Calculated properties

| Crystal | Symmetry | Theory | Width of the hyperbolic frequency range [eV] | Average interband dielectric loss factor ε″ over the 800–2500 nm band |
|---|---|---|---|---|
| rhombohedral AuHf2C | #166 | r²SCAN | 0.00 | 31 |
| tetragonal Zn4Cu15Pt | #123 | r²SCAN | 0.00 | 27 |
| ScZrZn6 | Amm2 | r²SCAN | 0.00 | 50 |
| tetragonal Ga3Au4CaSr2 | #115 | r²SCAN | 0.00 | 40 |
| La2Ni3Ga2 | Cmcm | r²SCAN | 0.00 | 42 |
| tetragonal NiNb4B | #124 | r²SCAN | 0.00 | 66 |
| ScIn4 | I4/m | r²SCAN | 0.00 | 62 |
| tetragonal Bi2Sr4N | #139 | r2SCAN+rVV10 | 0.08 | 7.7 |
| hexagonal AuHf4PN2 | #187 | r²SCAN | 0.00 | 36 |
| tetragonal Sn2CuRhLa | #129 | r²SCAN | 0.00 | 28 |
| orthorhombic Al6Rh | #63 | r²SCAN | 0.00 | 61 |
| monoclinic AlAu3Sc | #12 | r²SCAN | 0.00 | 32 |
| Ga5Bi | Cmmm | r²SCAN | 0.00 | 76 |
| SrCaAg4 | Imm2 | r²SCAN | 0.00 | 27 |
| orthorhombic Ni2Mg2Ca5 | #64 | r²SCAN | 0.00 | 37 |
| orthorhombic Pt2PdRhBa8 | #65 | r²SCAN | 0.00 | 20 |
| LaNiIn4 | Pmma | r²SCAN | 0.00 | 46 |
| monoclinic Zn3Rh2Sr4 | #12 | r²SCAN | 0.00 | 30 |
| tetragonal Au4RuY5 | #123 | r²SCAN | 0.00 | 29 |
| SrCaCu4Ge2 | P-6m2 | r²SCAN | 0.09 | 16 |
| hexagonal ordered Ba0.5Ca0.5Pd2Sn | #187 | r²SCAN | 0.00 | 17 |
| CaNiIn6 | P4/mmm | r²SCAN | 0.00 | 38 |
| tetragonal Al3Au4AgLa2 | #115 | r²SCAN | 0.00 | 38 |
| monoclinic Sn2In3Sr2 | #12 | r²SCAN | 0.00 | 43 |